ordered ZnTe₀.₂₅Se₀.₇₅ (R3m), F incorporated on the Te sublattice by r2SCAN+rVV10 with HSE06 band edges → transition level above valence band (+1/-1) 0.96 eV, transition level below conduction band (+1/-1) 0.56 eV